compound	symmetry	functional	crystallographic density Dx [g/cc]	mean nearest-neighbour (NN) spacing [angstrom]	a [angstrom]	unit-cell parameter c [angstrom]	average nearest-neighbor distance at the 4-coordinate Sc site [angstrom]
HgSc2S4	P-42m	DFT (PBE)	3.670	2.478	5.760	5.711	2.460